First-principles data

Formula	Symmetry	Theory	Result
trigonal Mg7HgTa4O18	P3, trigonal	r2SCAN+rVV10	density 6.92 g/cm³; energy above competing phases 26 meV/atom; cohesive energy 6.21 eV/atom
HfHF3	R-3m	DFT-r2SCAN	density 7.06 g/cm³; energy above competing phases 197 meV/atom; cohesive energy 5.21 eV/atom
delafossite AgRhO2	R-3m, rhombohedral	DFT-r2SCAN	density 7.91 g/cm³; energy above competing phases -1 meV/atom; cohesive energy 4.22 eV/atom
tetragonal BaMg2Si2	I4/mmm, tetragonal	DFT-r2SCAN	density 3.38 g/cm³; energy above competing phases -10 meV/atom; cohesive energy 3.36 eV/atom; states at Fermi level 0.15 per eV per atom